Calculated properties

With PET-MAD-S 1.6+D3(BJ) (machine-learned potential), we obtain for Zn₅S₃SeTe [Imm2] (remark: without LO-TO splitting) a top zone-centre optical mode of 319 cm-1.
Calculations on AuGaTe2 [R3m] with MACE-MPA-0 (machine-learned potential) (remark: without LO-TO splitting) yield a top zone-centre optical mode of 197 cm-1.